DFT results

BEEF-vdW run on wurtzite AlN (P63mc), +1.12% shear strain between [0001] and [11-20] finished: energy relative to the unstrained cell = 0.478 meV/atom, shear stress = 1.290 GPa
PBEsol run on VPdGa (P-62m) (remark: without LO-TO splitting) finished: top optical phonon = 242 cm⁻¹